According to r2SCAN, SrSnN2 in I-42d has a direction-averaged hole mass m_h (harmonic mean) of 0.739 m₀.
At the PBEsol level, PtCo3Si4 in #146 shows an average volume per atom of 11.5 Å3/atom.